Calculated properties

Q: What does MACE-MPA-0 (machine-learned potential) give for Rh4CuAl5 in P-6m2?
A: The compression modulus is 126 GPa.

Task: estimate the vdW-DF-cx result for orthorhombic HRhS2 in Pmn2_1, No. 31 (+2% equibiaxial strain in (010)).
Answer: volume 16 A^3/atom

Q: What does HSE give for Ba2IrO4 in I4/mmm (-1% biaxial strain in the (110) plane)?
A: The lowest ω_opt(Γ) (< 0 if imaginary) is 94.36 cm-1.

Task: estimate the PET-OMAD-S (machine-learned potential) result for Ag2HgGeS2Se2 in Fmm2.
Answer: polycrystalline shear modulus in the Voigt-Reuss-Hill approximation 14.27 GPa, E_Hill 39.51 GPa, VRH Poisson's ratio 0.384, longitudinal acoustic velocity (polycrystalline average) 3.519 km/s, shear sound speed (polycrystalline) 1.526 km/s and θ_D from the mean sound velocity 177.7 K